Simulation summary

compound  symmetry  theory  lowest zone-center optical phonon frequency (negative if imaginary) [1/cm]
MoNi3Zn2  P4/mmm  HSE06 hybrid DFT  104.3